First-principles data

rhombohedral Tl2ScSbSe4 (space group No. 166)
functional: HSE06
theoretical energy band gap: 0.37 eV

monoclinic BeAl2Si34C36 (space group No. 8)
functional: DD-r²SCANH
theoretical energy band gap: 3.33 eV